Calculated properties

We ran rev-vdW-DF2 on the CH3O adsorbate on the Hf/N-terminated HfN(100) facet and found that its shortest bond from adsorbate O to surface Hf is 1.97 Å, its longest C-H bond length within the adsorbate is 1.11 Å and its C-O bond length within the adsorbate is 1.39 Å.